Formula	Symmetry	System	Functional	Isotropic surface stress f (tensile positive) [N/m]
Tb2Al3Si2	C2/m	(001) surface, ending in Si over Tb	r2SCAN	2.3